With r²SCAN, we obtain for the (001) surface of LaOs2Si2 (I4/mmm) (ending in half a plane of La over Si) a surface energy σ of 1.4 J/m2.